Within DFT-r2SCAN, the point defect O_i^× in MnPt3O6 (Cmmm, No. 65) (30-atom simulation cell) (remark: not the ground state) is found to have a total spin magnetic moment of the cell of 14.96 Bohr magnetons and a maximum local spin moment of 4.293 Bohr magnetons.
The point defect Hg_In in InAl6Sb7 (R3m, No. 160) (1 of 4 replaced) was studied in DFT-r2SCAN (remark: doubtful: the moment doesn't fit the electron count, so bands are partly filled on this k-mesh), where its total spin magnetic moment of the cell equals 0.556 Bohr magnetons and its maximum local spin moment equals 0.076 Bohr magnetons.